According to r2SCAN meta-GGA, an O dangling bond, one Si back-bond, near the SiO2/Si(110) interface (5.7 Å into the amorphous SiO2 from interface 1, total charge 0, reaction: O-H → bare O + H on a nearby anion) (remark: one path at one site in one model; not checked against measurements) has an Ea,fwd of 2.54 eV, a reverse energy barrier of 0.12 eV and a reaction energy of 2.41 eV.
At the HISS level, a Si dangling bond (backed by two Si and one Ge, a model of the Pb1 centre) near the interface of SiO2/Si0.75Ge0.25(001) interface with the Si0.75Ge0.25 strained to Si (1.0 Å into the Si0.75Ge0.25 from interface 1, total charge 0, reaction: Si-F + H2O → Si-OH + HF) (remark: one path at one site in one model; a higher saddle may be missing; not checked against measurements) shows an Ea,fwd of 1.43 eV and a reverse energy barrier of 1.02 eV.
At the r2SCAN meta-GGA level, a C dangling bond (backed by three Si) near the interface of SiO2 on the polar faces of 4H-SiC (0.8 Å into the 4H-SiC from interface 2, the C face, (000-1), of 4H-SiC against SiO2, total charge 0, reaction: C• + H2S → C-SH + H) (remark: one path at one site in one model; the bonds that change differ from those named; not checked against measurements) shows an Ea,fwd of 2.32 eV.